## PbMn2Cl6 (P-31m)
DFT-r2SCAN results
remark: doubtful
mh* (harmonic average over directions): 1.603 mₑ

## BiI6KMg (P312), (0001) in-plane biaxial strain of +1%
r²SCAN+rVV10 results
remark: doubtful
mh* (harmonic average over directions): 1.895 mₑ

## CdZnGeSe4 (I-4), -3% biaxial strain in the (001) plane
DFT-r2SCAN results
remark: doubtful
mh* (harmonic average over directions): 0.768 mₑ

## BaBi2O4 (Cmcm)
DFT-PBEsol results
mh* (harmonic average over directions): 1.257 mₑ

## Al4BGaP6 (P3m1)
DFT-PBEsol results
mh* (harmonic average over directions): 0.333 mₑ
Hill-averaged shear modulus GH: 49.41 GPa
polycrystalline Young's modulus (Hill): 125.7 GPa
elastic stiffness coefficient c11: 158.0 GPa
elastic stiffness coefficient c12: 57.90 GPa

## As2O3 (P-421c)
DFT-r2SCAN results
mh* (harmonic average over directions): 2.026 mₑ
Hill-averaged shear modulus GH: 11.10 GPa
polycrystalline Young's modulus (Hill): 26.46 GPa
elastic stiffness coefficient c11: 16.79 GPa
elastic stiffness coefficient c12: 4.10 GPa
observed: As2O3 (amorphous): shear modulus = 4.5 GPa, Young's modulus = 11.9 GPa

## SrCaTi4O10 (P1)
WC results
remark: doubtful
mh* (harmonic average over directions): 4.235 mₑ

## AgAlMgTe3 (Cm)
TASK results
mh* (harmonic average over directions): 0.686 mₑ